DFT results

double perovskite TaScBa₂O₆ by r2SCAN meta-GGA → density 7.09 g/cm³, energy above competing phases -103 meV/atom, cohesive energy 6.81 eV/atom
MgBe2Te3 in Cc by r2SCAN+rVV10 → density 4.56 g/cm³, energy above competing phases 44 meV/atom, cohesive energy 3.44 eV/atom
Rh₄Mg₃Sc in R3̄m by r2SCAN meta-GGA → density 7.26 g/cm³, energy above competing phases -2 meV/atom, cohesive energy 4.53 eV/atom, states at Fermi level 0.43 per eV per atom
TlLaI in P4/nmm by HSE06+D3 → density 8.52 g/cm³, energy above competing phases 116 meV/atom
ordered Mg₂Ge₀.₅Si₀.₅ in R3̄m by r2SCAN meta-GGA → density 2.57 g/cm³, energy above competing phases 0 meV/atom, cohesive energy 2.84 eV/atom
V₆O₁₃ in Fmmm by r2SCAN meta-GGA → density 3.97 g/cm³, energy above competing phases 11 meV/atom, cohesive energy 6.00 eV/atom, states at Fermi level 0.28 per eV per atom [measured: V6O13 (C2/m): density 3.91 g/cm³]
BiCu3Ni4O12 in Im-3 by r2SCAN meta-GGA → density 7.35 g/cm³, energy above competing phases 7 meV/atom, cohesive energy 4.28 eV/atom, states at Fermi level 0.17 per eV per atom
Ir₉Y₂B₆ in P6/mmm by r2SCAN meta-GGA → density 13.98 g/cm³, energy above competing phases -45 meV/atom, cohesive energy 7.10 eV/atom, states at Fermi level 0.21 per eV per atom